Simulation summary

[transition-state theory on optB88-vdW//r2SCAN+rVV10] hydroxylated monoclinic HfO₂(1̄11) surface with 2.3 terminal and 2.3 bridging OH groups per nm², reaction O-H* + MoO2Cl2 → O-MoO2Cl* + HCl at a full inhibitor layer of butanethiol (bound by BuSH + OH* → C4H9S* + H2O; 3.8 per nm²), 1.31 nm² slab cell, gas phase at 10 Pa (remark: not checked against measurements; from a constrained structure, not a true saddle; the inhibitors move aside, over an unknown barrier; the products lie above the transition state; the separated products may be too high; with estimated vibrations): log10 of the net rate per site in s⁻¹ at 250 °C, for this reaction in the absence of competing ones = -6.8, log10 of the net rate per site in s⁻¹ at 400 °C, for this reaction in the absence of competing ones = -4.9, log10 of the net rate per site in s⁻¹ at 550 °C, for this reaction in the absence of competing ones = -3.7
[transition-state theory on r2SCAN+rVV10] clean copper (111) surface, reaction AlH3(NMe3) → AlH2(NMe3)* + H* (AlH3(NMe3) = trihydrido(trimethylamine)aluminium) at a full inhibitor layer of butanethiol (bound by BuSH → C4H9S* + ½ H2; 6.1 per nm²), 1.48 nm² slab cell, gas phase at 10 Pa (remark: not checked against measurements; a surface atom is drawn up, over an unknown barrier; from a constrained structure, not a true saddle; the final products' energy is unknown; with estimated vibrations): log10 of the net rate per site in s⁻¹ at 150 °C, for this reaction in the absence of competing ones = -38.9, log10 of the net rate per site in s⁻¹ at 250 °C, for this reaction in the absence of competing ones = -31.4, log10 of the net rate per site in s⁻¹ at 350 °C, for this reaction in the absence of competing ones = -26.4
[transition-state theory on r2SCAN+rVV10] bare Ru(0001), reaction C2H5S* + H2 → C2H6S + H* at a full inhibitor layer of diethyl sulfide (bound by Et2S → C2H5S* + C2H5*; 2.5 per nm²), 1.57 nm² cell, gas at 10 Pa (remark: this method missed its lab check on layers' densities and losses; a bond of the adsorbed molecule is much longer than in the gas; the loss may only thin the layer; the reference surface relaxed to a lower form): log10 of the net rate per site in s⁻¹ at 150 °C, for this reaction in the absence of competing ones = -12.6, log10 of the net rate per site in s⁻¹ at 250 °C, for this reaction in the absence of competing ones = -8.8, log10 of the net rate per site in s⁻¹ at 350 °C, for this reaction in the absence of competing ones = -6.2, log10 of the net rate per site in s⁻¹ at 450 °C, for this reaction in the absence of competing ones = -4.4
[transition-state theory on rev-vdW-DF2//r2SCAN+rVV10] clean, unfunctionalized surface of amorphous Al₂O₃, reaction RuCp2 → Ru(C5H5)* + C5H5* (RuCp2 = bis(cyclopentadienyl)ruthenium), 1.11 nm² slab cell, gas phase at 10 Pa (remark: this method missed its lab check on sticking probabilities; a lower path may exist; includes a rearrangement of the surface; one patch of a glass that a learned potential made; the product can fall back, so it assumes a further step that takes 1 s): log10 of the net rate per site in s⁻¹ at 150 °C, for this reaction in the absence of competing ones = -20.4, log10 of the net rate per site in s⁻¹ at 250 °C, for this reaction in the absence of competing ones = -18.9, log10 of the net rate per site in s⁻¹ at 350 °C, for this reaction in the absence of competing ones = -17.9, log10 of the net rate per site in s⁻¹ at 450 °C, for this reaction in the absence of competing ones = -17.1
[transition-state theory on rev-vdW-DF2//r2SCAN+rVV10] clean tungsten (110) surface, reaction [C2H3O2]* + WF6 → F* + [C2H3O2]WF5* at a full inhibitor layer of acetic acid (bound by AcOH → C2H3O2* + ½ H2; 7.4 per nm²), less one molecule per cell,, 1.48 nm² slab cell, gas phase at 10 Pa (remark: not checked against measurements; a higher saddle may lie on the way; an unconfirmed saddle; the adsorbed precursor is ionized, so this holds only at about one per cell; the product can fall back, so it assumes a further step that takes 1 s; with estimated vibrations): log10 of the net rate per site in s⁻¹ at 250 °C, for this reaction in the absence of competing ones = -21.4, log10 of the net rate per site in s⁻¹ at 400 °C, for this reaction in the absence of competing ones = -16.8, log10 of the net rate per site in s⁻¹ at 550 °C, for this reaction in the absence of competing ones = -14.9
[transition-state theory on r2SCAN+rVV10] dimerized Si(100)-(2×1) slab bearing one OH per dimer along one side of the row and one H per dimer along the other, reaction O-H* + HfCl4 → O-HfCl3* + HCl at a full inhibitor layer of (dimethylamino)trimethylsilane (bound by SiMe3(NMe2) + H* → SiC3H9* + C2H7N; 3.4 per nm²), less one molecule per cell,, 1.18 nm² slab cell, gas phase at 10 Pa (remark: not checked against measurements; from a constrained structure, not a true saddle; with estimated vibrations): log10 of the net rate per site in s⁻¹ at 150 °C, for this reaction in the absence of competing ones = -1.3, log10 of the net rate per site in s⁻¹ at 250 °C, for this reaction in the absence of competing ones = -1.3, log10 of the net rate per site in s⁻¹ at 350 °C, for this reaction in the absence of competing ones = -1.3
[transition-state theory on rev-vdW-DF2//r2SCAN+rVV10] OH-terminated amorphous SiO₂ (4.1 OH nm⁻²), reaction O-[C3H9Si]* + TiI4 → O-TiI3* + [C3H9Si]I at a full inhibitor layer of (dimethylamino)trimethylsilane (bound by SiMe3(NMe2) + H* → SiC3H9* + C2H7N; 2.8 per nm²), less one molecule per cell,, 1.45 nm² slab cell, gas phase at 10 Pa (remark: not checked against measurements; one patch of a glass that a learned potential made; the slab has a lower form; with estimated vibrations): log10 of the net rate per site in s⁻¹ at 250 °C, for this reaction in the absence of competing ones = -18.2, log10 of the net rate per site in s⁻¹ at 400 °C, for this reaction in the absence of competing ones = -14.4, log10 of the net rate per site in s⁻¹ at 550 °C, for this reaction in the absence of competing ones = -11.9
[transition-state theory on rev-vdW-DF2//r2SCAN+rVV10] TiN (100), bare, reaction [C6H5O]* + MoCl5 → Cl* + [C6H5O]MoCl4 at a full inhibitor layer of phenol (bound by phenol → C6H5O* + ½ H2; 5.6 per nm²), 1.78 nm² slab cell, gas phase at 10 Pa (remark: not checked against measurements; from a constrained structure, not a true saddle; its electronic state is in doubt; the adsorbed precursor is ionized, so this holds only at about one per cell; the final products' energy is unknown; with estimated vibrations): log10 of the net rate per site in s⁻¹ at 250 °C, for this reaction in the absence of competing ones = -54.2, log10 of the net rate per site in s⁻¹ at 400 °C, for this reaction in the absence of competing ones = -42.6, log10 of the net rate per site in s⁻¹ at 550 °C, for this reaction in the absence of competing ones = -35.3
[transition-state theory on rev-vdW-DF2//r2SCAN+rVV10] clean cobalt (0001) surface, reaction HfCp2Cl2 → Hf(C5H5)2Cl* + Cl* (HfCp2Cl2 = dichlorobis(cyclopentadienyl)hafnium), 0.84 nm² slab cell, gas phase at 10 Pa (remark: this method missed its lab check on sticking probabilities; a higher saddle may lie on the way; crowded by its periodic images; the adsorbed molecule has a nearly broken bond; the product can fall back, so it assumes a further step that takes 1 s): log10 of the net rate per site in s⁻¹ at 150 °C, for this reaction in the absence of competing ones = 2.3, log10 of the net rate per site in s⁻¹ at 250 °C, for this reaction in the absence of competing ones = 1.9, log10 of the net rate per site in s⁻¹ at 350 °C, for this reaction in the absence of competing ones = 1.3, log10 of the net rate per site in s⁻¹ at 450 °C, for this reaction in the absence of competing ones = -0.6
[transition-state theory on optB88-vdW//r2SCAN+rVV10] amorphous Si₂N₂O slab bearing NH₂ (1.7 nm⁻²), OH (3.4 nm⁻²) and NH (3.4 nm⁻²), reaction O-H* + Ru(EtCp)2 → O-Ru(EtCp)* + EtCpH (Ru(EtCp)2 = bis(ethylcyclopentadienyl)ruthenium) at a full inhibitor layer of (dimethylamino)trimethylsilane (bound by SiMe3(NMe2) + H* → SiC3H9* + C2H7N; 2.5 per nm²), less one molecule per cell,, 1.18 nm² slab cell, gas phase at 10 Pa (remark: not checked against measurements; its edge-sharing tetrahedra may be unusually reactive; one patch of a glass that a learned potential made; the slab has a lower form; with estimated vibrations): log10 of the net rate per site in s⁻¹ at 150 °C, for this reaction in the absence of competing ones = -20.4, log10 of the net rate per site in s⁻¹ at 250 °C, for this reaction in the absence of competing ones = -16.8, log10 of the net rate per site in s⁻¹ at 350 °C, for this reaction in the absence of competing ones = -14.4
[transition-state theory on ωB97M-V//r2SCAN+rVV10] a-Si₃N₄ with 4.3 F/nm² and 4.3 NH/nm², reaction Ru(dmbd)(CO)3 → Ru(dmbd)(CO)2* + CO (Ru(dmbd)(CO)3 = tricarbonyl(2,3-dimethylbutadiene)ruthenium), 1.16 nm² slab cell, gas phase at 10 Pa (remark: r2SCAN+rVV10 missed its lab check on sticking probabilities; a higher saddle may lie on the way; an unconfirmed saddle; an upper limit; its edge-sharing tetrahedra may be unusually reactive; one patch of a glass that a learned potential made; the slab has a lower form): log10 of the net rate per site in s⁻¹ at 150 °C, for this reaction in the absence of competing ones = -9.5, log10 of the net rate per site in s⁻¹ at 250 °C, for this reaction in the absence of competing ones = -7.8, log10 of the net rate per site in s⁻¹ at 350 °C, for this reaction in the absence of competing ones = -6.6, log10 of the net rate per site in s⁻¹ at 450 °C, for this reaction in the absence of competing ones = -5.8
[transition-state theory on rev-vdW-DF2//r2SCAN+rVV10] hydroxylated hexagonal La₂O₃(0001) (10.0 OH/nm²), reaction O-H* + Ru(dmbd)(CO)3 → O-Ru(CO)3(dmbd·H)* (Ru(dmbd)(CO)3 = tricarbonyl(2,3-dimethylbutadiene)ruthenium), 1.20 nm² slab cell, gas phase at 10 Pa (remark: this method missed its lab check on sticking probabilities; a lower path may exist; other bonds change too; the product can fall back, so it assumes a further step that takes 1 s; the slab has a lower form; the surface has many forms, and lower ones may exist; with estimated vibrations): log10 of the net rate per site in s⁻¹ at 150 °C, for this reaction in the absence of competing ones = -24.5, log10 of the net rate per site in s⁻¹ at 250 °C, for this reaction in the absence of competing ones = -23.0, log10 of the net rate per site in s⁻¹ at 350 °C, for this reaction in the absence of competing ones = -22.0, log10 of the net rate per site in s⁻¹ at 450 °C, for this reaction in the absence of competing ones = -21.2
[transition-state theory on r2SCAN+rVV10] Si₀.₅Ge₀.₅(100) with OH on each dimer's Si and H on its Ge, on alternate sides of the row, reaction MoOCl4 → MoOCl3* + Cl* (opening one of the surface's Si-Ge bonds), 1.22 nm² slab cell, gas phase at 10 Pa (remark: this method missed its lab check on sticking probabilities; a lower path may exist; an electron probably moves on adsorption; one random arrangement of the alloy; the product can fall back, so it assumes a further step that takes 1 s; the saddle covers only part of the step; the saddle may be that of another motion; with estimated vibrations): log10 of the net rate per site in s⁻¹ at 150 °C, for this reaction in the absence of competing ones = -3.5, log10 of the net rate per site in s⁻¹ at 250 °C, for this reaction in the absence of competing ones = -2.9, log10 of the net rate per site in s⁻¹ at 350 °C, for this reaction in the absence of competing ones = -2.6, log10 of the net rate per site in s⁻¹ at 450 °C, for this reaction in the absence of competing ones = -3.2
[transition-state theory on r2SCAN+rVV10] clean platinum (111) surface, reaction Hf(NMe2)4 → Hf(NMe2)3* + NMe2* (Hf(NMe2)4 = tetrakis(dimethylamido)hafnium) at a full inhibitor layer of pyridine (bound by pyridine → C5H4N* + ½ H2; 4.2 per nm²), 1.67 nm² slab cell, gas phase at 10 Pa (remark: not checked against measurements; from a constrained structure, not a true saddle; the final products' energy is unknown; with estimated vibrations): log10 of the net rate per site in s⁻¹ at 150 °C, for this reaction in the absence of competing ones = -38.2, log10 of the net rate per site in s⁻¹ at 250 °C, for this reaction in the absence of competing ones = -32.4, log10 of the net rate per site in s⁻¹ at 350 °C, for this reaction in the absence of competing ones = -28.3